Simulation summary

1. monoclinic CuC4ONH7Cl [C2/m, monoclinic], hole carriers: HSE06 + spin-orbit coupling (remark: The holes are so heavy that they may hop rather than move in bands, which the calculation assumes) Seebeck coefficient (1e+18 cm⁻³ doping, 300 K) 753 μV/K, Seebeck coefficient (1e+19 cm⁻³ doping, 300 K) 555 μV/K, Seebeck coefficient (1e+20 cm⁻³ doping, 300 K) 356 μV/K, Seebeck coefficient (1e+21 cm⁻³ doping, 300 K) 156 μV/K
2. monoclinic AgInTeS [Cc, monoclinic], hole carriers: HSE06 + spin-orbit coupling Seebeck coefficient (1e+18 cm⁻³ doping, 300 K) 412 μV/K, Seebeck coefficient (1e+19 cm⁻³ doping, 300 K) 229 μV/K, Seebeck coefficient (1e+20 cm⁻³ doping, 300 K) 114 μV/K, Seebeck coefficient (1e+21 cm⁻³ doping, 300 K) 57 μV/K
3. cubic ZnSc2O4 [Fd-3m, cubic], electron transport: r2SCAN + spin-orbit coupling Seebeck coefficient (1e+18 cm⁻³ doping, 300 K) -399 μV/K, Seebeck coefficient (1e+19 cm⁻³ doping, 300 K) -209 μV/K, Seebeck coefficient (1e+20 cm⁻³ doping, 300 K) -67 μV/K
4. rhombohedral CsLaS2 [R-3m, rhombohedral], hole carriers: r2SCAN + spin-orbit coupling Seebeck coefficient (1e+18 cm⁻³ doping, 300 K) 696 μV/K, Seebeck coefficient (1e+19 cm⁻³ doping, 300 K) 499 μV/K, Seebeck coefficient (1e+20 cm⁻³ doping, 300 K) 308 μV/K, Seebeck coefficient (1e+21 cm⁻³ doping, 300 K) 140 μV/K
5. rhombohedral HgInAsSe [R3m, rhombohedral], electron transport: r2SCAN + spin-orbit coupling (remark: The undoped crystal's own electrons and holes change the coefficient by 10 μV/K or more up to 10¹⁸ per cm³ at 300 K, up to 10¹⁸ at 600 K and up to 10¹⁹ at 900 K, and the second set's often at heavier doping and lower temperature too. Those values hang on the gap, and on giving electrons and holes the same relaxation time. r2SCAN can close a real gap) Seebeck coefficient (1e+18 cm⁻³ doping, 300 K) -93 μV/K, Seebeck coefficient (1e+19 cm⁻³ doping, 300 K) -44 μV/K
6. Rb2SnI6 [Fm-3m], holes: r2SCAN + spin-orbit coupling (remark: The undoped crystal's own electrons and holes change the coefficient by 10 μV/K or more up to 10¹⁹ per cm³ at 300 K, up to 10²⁰ at 600 K and up to 10²⁰ at 900 K, and the second set's often at heavier doping and lower temperature too. Those values, of which some even have their sign reversed, hang on the gap, and on giving electrons and holes the same relaxation time. r2SCAN usually makes a gap too narrow. HSE06 gives these bands a gap of 0.56 eV) Seebeck coefficient (1e+18 cm⁻³ doping, 300 K) 50 μV/K, Seebeck coefficient (1e+19 cm⁻³ doping, 300 K) 317 μV/K, Seebeck coefficient (1e+20 cm⁻³ doping, 300 K) 159 μV/K, Seebeck coefficient (1e+21 cm⁻³ doping, 300 K) 65 μV/K
7. monoclinic Ge2SiS4 [P21/c, monoclinic], hole carriers: r2SCAN + spin-orbit coupling Seebeck coefficient (1e+18 cm⁻³ doping, 300 K) 639 μV/K, Seebeck coefficient (1e+19 cm⁻³ doping, 300 K) 441 μV/K, Seebeck coefficient (1e+20 cm⁻³ doping, 300 K) 243 μV/K, Seebeck coefficient (1e+21 cm⁻³ doping, 300 K) 70 μV/K
8. Cd(OH)Cl [P63mc], electrons: HSE06 + spin-orbit coupling Seebeck coefficient (1e+18 cm⁻³ doping, 300 K) -350 μV/K, Seebeck coefficient (1e+19 cm⁻³ doping, 300 K) -166 μV/K, Seebeck coefficient (1e+20 cm⁻³ doping, 300 K) -45 μV/K
9. tetragonal Ag2ZnSiO4 [I-4, tetragonal], hole carriers: HSE06 + spin-orbit coupling Seebeck coefficient (1e+18 cm⁻³ doping, 300 K) 765 μV/K, Seebeck coefficient (1e+19 cm⁻³ doping, 300 K) 567 μV/K, Seebeck coefficient (1e+20 cm⁻³ doping, 300 K) 370 μV/K, Seebeck coefficient (1e+21 cm⁻³ doping, 300 K) 183 μV/K
10. CuGeIrS4 [Imma], electrons: HSE06 + spin-orbit coupling Seebeck coefficient (1e+18 cm⁻³ doping, 300 K) -402 μV/K, Seebeck coefficient (1e+19 cm⁻³ doping, 300 K) -213 μV/K, Seebeck coefficient (1e+20 cm⁻³ doping, 300 K) -77 μV/K, Seebeck coefficient (1e+21 cm⁻³ doping, 300 K) -27 μV/K
11. MgAlO(PO4) [P21/c], holes: HSE06 + spin-orbit coupling (remark: The holes are so heavy that they may hop rather than move in bands, which the calculation assumes) Seebeck coefficient (1e+18 cm⁻³ doping, 300 K) 732 μV/K, Seebeck coefficient (1e+19 cm⁻³ doping, 300 K) 534 μV/K, Seebeck coefficient (1e+20 cm⁻³ doping, 300 K) 336 μV/K, Seebeck coefficient (1e+21 cm⁻³ doping, 300 K) 140 μV/K
12. orthorhombic Ca2ZnO3 [Immm, orthorhombic], hole carriers: r2SCAN + spin-orbit coupling Seebeck coefficient (1e+18 cm⁻³ doping, 300 K) 777 μV/K, Seebeck coefficient (1e+19 cm⁻³ doping, 300 K) 579 μV/K, Seebeck coefficient (1e+20 cm⁻³ doping, 300 K) 382 μV/K, Seebeck coefficient (1e+21 cm⁻³ doping, 300 K) 193 μV/K
13. orthorhombic As [Cmce, orthorhombic], electron transport: r2SCAN + spin-orbit coupling (remark: The undoped crystal's own electrons and holes change the coefficient by 10 μV/K or more up to 10¹⁸ per cm³ at 300 K, up to 10¹⁹ at 600 K and up to 10²⁰ at 900 K, and the second set's often at heavier doping and lower temperature too. Those values hang on the gap, and on giving electrons and holes the same relaxation time. r2SCAN usually makes a gap too narrow. HSE06 gives these bands a gap of 0.28 eV) Seebeck coefficient (1e+18 cm⁻³ doping, 300 K) -88 μV/K, Seebeck coefficient (1e+19 cm⁻³ doping, 300 K) -130 μV/K, Seebeck coefficient (1e+20 cm⁻³ doping, 300 K) -56 μV/K
14. hexagonal NaBaBi [P-62m, hexagonal], electron transport: HSE06 + spin-orbit coupling Seebeck coefficient (1e+18 cm⁻³ doping, 300 K) -174 μV/K, Seebeck coefficient (1e+19 cm⁻³ doping, 300 K) -58 μV/K, Seebeck coefficient (1e+20 cm⁻³ doping, 300 K) -51 μV/K
15. tetragonal Ba2ZnF6 [I4/mmm, tetragonal], hole carriers: HSE06 + spin-orbit coupling Seebeck coefficient (1e+18 cm⁻³ doping, 300 K) 791 μV/K, Seebeck coefficient (1e+19 cm⁻³ doping, 300 K) 593 μV/K, Seebeck coefficient (1e+20 cm⁻³ doping, 300 K) 395 μV/K, Seebeck coefficient (1e+21 cm⁻³ doping, 300 K) 200 μV/K
16. Ag2HgSiTeS3 [Cm], holes: r2SCAN + spin-orbit coupling (remark: The undoped crystal's own electrons and holes change the coefficient by 10 μV/K or more up to 10¹⁸ per cm³ at 600 K and up to 10¹⁹ at 900 K, and the second set's often at heavier doping and lower temperature too. Those values, of which some even have their sign reversed, hang on the gap, and on giving electrons and holes the same relaxation time. r2SCAN usually makes a gap too narrow. HSE06 gives these bands a gap of 1.09 eV) Seebeck coefficient (1e+18 cm⁻³ doping, 300 K) 553 μV/K, Seebeck coefficient (1e+19 cm⁻³ doping, 300 K) 357 μV/K, Seebeck coefficient (1e+20 cm⁻³ doping, 300 K) 174 μV/K, Seebeck coefficient (1e+21 cm⁻³ doping, 300 K) 51 μV/K
17. chalcopyrite CuAlS2, electron transport: r2SCAN + spin-orbit coupling Seebeck coefficient (1e+18 cm⁻³ doping, 300 K) -432 μV/K, Seebeck coefficient (1e+19 cm⁻³ doping, 300 K) -241 μV/K, Seebeck coefficient (1e+20 cm⁻³ doping, 300 K) -104 μV/K, Seebeck coefficient (1e+21 cm⁻³ doping, 300 K) -36 μV/K
18. cubic NdPdBi [F-43m, cubic], hole carriers: r2SCAN + spin-orbit coupling (remark: The undoped crystal's own electrons and holes change the coefficient by 10 μV/K or more up to 10¹⁹ per cm³ at 300 K, up to 10¹⁹ at 600 K and up to 10²⁰ at 900 K, and the second set's often at heavier doping and lower temperature too. Those values, of which some even have their sign reversed, hang on the gap, and on giving electrons and holes the same relaxation time. In the DFT code and without spin-orbit coupling, HSE06 gives these bands a gap of 0.35 eV) Seebeck coefficient (1e+18 cm⁻³ doping, 300 K) 95 μV/K, Seebeck coefficient (1e+19 cm⁻³ doping, 300 K) 181 μV/K, Seebeck coefficient (1e+20 cm⁻³ doping, 300 K) 66 μV/K
19. tetragonal AuCl [I41/amd, tetragonal], hole carriers: r2SCAN + spin-orbit coupling Seebeck coefficient (1e+18 cm⁻³ doping, 300 K) 429 μV/K, Seebeck coefficient (1e+19 cm⁻³ doping, 300 K) 240 μV/K, Seebeck coefficient (1e+20 cm⁻³ doping, 300 K) 95 μV/K, Seebeck coefficient (1e+21 cm⁻³ doping, 300 K) 34 μV/K
20. hexagonal CaAs [P-62m, hexagonal], electron transport: HSE06 + spin-orbit coupling Seebeck coefficient (1e+18 cm⁻³ doping, 300 K) -436 μV/K, Seebeck coefficient (1e+19 cm⁻³ doping, 300 K) -248 μV/K, Seebeck coefficient (1e+20 cm⁻³ doping, 300 K) -104 μV/K, Seebeck coefficient (1e+21 cm⁻³ doping, 300 K) -37 μV/K
21. SnHPO3 [Cc], holes: HSE06 + spin-orbit coupling Seebeck coefficient (1e+18 cm⁻³ doping, 300 K) 567 μV/K, Seebeck coefficient (1e+19 cm⁻³ doping, 300 K) 370 μV/K, Seebeck coefficient (1e+20 cm⁻³ doping, 300 K) 180 μV/K, Seebeck coefficient (1e+21 cm⁻³ doping, 300 K) 48 μV/K
22. anti-PbCl2-type Cs2S, electron transport: r2SCAN + spin-orbit coupling Seebeck coefficient (1e+18 cm⁻³ doping, 300 K) -367 μV/K, Seebeck coefficient (1e+19 cm⁻³ doping, 300 K) -186 μV/K, Seebeck coefficient (1e+20 cm⁻³ doping, 300 K) -84 μV/K, Seebeck coefficient (1e+21 cm⁻³ doping, 300 K) -23 μV/K
23. rhombohedral BiSb3Te6 [R-3m, rhombohedral], hole carriers: r2SCAN + spin-orbit coupling (remark: The undoped crystal's own electrons and holes change the coefficient by 10 μV/K or more up to 10¹⁸ per cm³ at 300 K, up to 10¹⁹ at 600 K and up to 10²⁰ at 900 K, and the second set's often at heavier doping and lower temperature too. Those values hang on the gap, and on giving electrons and holes the same relaxation time. r2SCAN usually makes a gap too narrow. HSE06 gives these bands a gap of 0.14 eV) Seebeck coefficient (1e+18 cm⁻³ doping, 300 K) 220 μV/K, Seebeck coefficient (1e+19 cm⁻³ doping, 300 K) 288 μV/K, Seebeck coefficient (1e+20 cm⁻³ doping, 300 K) 119 μV/K, Seebeck coefficient (1e+21 cm⁻³ doping, 300 K) 26 μV/K
24. tetragonal LaZn2PN4 [I-42m, tetragonal], hole carriers: r2SCAN + spin-orbit coupling Seebeck coefficient (1e+18 cm⁻³ doping, 300 K) 548 μV/K, Seebeck coefficient (1e+19 cm⁻³ doping, 300 K) 352 μV/K, Seebeck coefficient (1e+20 cm⁻³ doping, 300 K) 181 μV/K, Seebeck coefficient (1e+21 cm⁻³ doping, 300 K) 108 μV/K
25. tetragonal MgZnTe2 [I-42d, tetragonal], electron transport: HSE06 + spin-orbit coupling Seebeck coefficient (1e+18 cm⁻³ doping, 300 K) -258 μV/K, Seebeck coefficient (1e+19 cm⁻³ doping, 300 K) -96 μV/K, Seebeck coefficient (1e+20 cm⁻³ doping, 300 K) -34 μV/K
26. hexagonal Ba2(NO3)(OH)3 [P-62m, hexagonal], electron transport: r2SCAN + spin-orbit coupling (remark: The electrons are so heavy that they may hop rather than move in bands, which the calculation assumes) Seebeck coefficient (1e+18 cm⁻³ doping, 300 K) -680 μV/K, Seebeck coefficient (1e+19 cm⁻³ doping, 300 K) -482 μV/K, Seebeck coefficient (1e+20 cm⁻³ doping, 300 K) -288 μV/K, Seebeck coefficient (1e+21 cm⁻³ doping, 300 K) -119 μV/K
27. hexagonal CoAuS2 [P63/mmc, hexagonal], electron transport: HSE06 + spin-orbit coupling Seebeck coefficient (1e+18 cm⁻³ doping, 300 K) -616 μV/K, Seebeck coefficient (1e+19 cm⁻³ doping, 300 K) -419 μV/K, Seebeck coefficient (1e+20 cm⁻³ doping, 300 K) -233 μV/K, Seebeck coefficient (1e+21 cm⁻³ doping, 300 K) -91 μV/K
28. rhombohedral MgSe [R3m, rhombohedral], electron transport: r2SCAN + spin-orbit coupling Seebeck coefficient (1e+18 cm⁻³ doping, 300 K) -299 μV/K, Seebeck coefficient (1e+19 cm⁻³ doping, 300 K) -125 μV/K, Seebeck coefficient (1e+20 cm⁻³ doping, 300 K) -32 μV/K
29. Li2Nb4O11 [C2/m], holes: HSE06 + spin-orbit coupling (remark: The holes are so heavy that they may hop rather than move in bands, which the calculation assumes) Seebeck coefficient (1e+18 cm⁻³ doping, 300 K) 760 μV/K, Seebeck coefficient (1e+19 cm⁻³ doping, 300 K) 562 μV/K, Seebeck coefficient (1e+20 cm⁻³ doping, 300 K) 364 μV/K, Seebeck coefficient (1e+21 cm⁻³ doping, 300 K) 170 μV/K
30. trigonal BaInAlF6 [P3m1, trigonal], electron transport: r2SCAN + spin-orbit coupling Seebeck coefficient (1e+18 cm⁻³ doping, 300 K) -569 μV/K, Seebeck coefficient (1e+19 cm⁻³ doping, 300 K) -374 μV/K, Seebeck coefficient (1e+20 cm⁻³ doping, 300 K) -206 μV/K, Seebeck coefficient (1e+21 cm⁻³ doping, 300 K) -84 μV/K
31. eulytite (Bi4Si3O12), hole carriers: HSE06 + spin-orbit coupling Seebeck coefficient (1e+18 cm⁻³ doping, 300 K) 603 μV/K, Seebeck coefficient (1e+19 cm⁻³ doping, 300 K) 405 μV/K, Seebeck coefficient (1e+20 cm⁻³ doping, 300 K) 214 μV/K, Seebeck coefficient (1e+21 cm⁻³ doping, 300 K) 69 μV/K
32. rhombohedral MgHgSeS [R3m, rhombohedral], electron transport: HSE06 + spin-orbit coupling Seebeck coefficient (1e+18 cm⁻³ doping, 300 K) -232 μV/K, Seebeck coefficient (1e+19 cm⁻³ doping, 300 K) -82 μV/K, Seebeck coefficient (1e+20 cm⁻³ doping, 300 K) -23 μV/K